We ran DFT-r2SCAN on cubic perovskite GeTiO3 and found that its median energy of the optical transitions is 4.962 eV.
We ran DFT-PBEsol on Bi2SeO6 (space group Cmce) (on the lattice of Bi2TeO6) and found that its median energy of the optical transitions is 4.885 eV.